Calculated properties

Al2Cu3Nd4Ca4O16 (I4/mmm, no. 139) by r²SCAN linear response, Monte Carlo → Néel temperature by linear response 296 K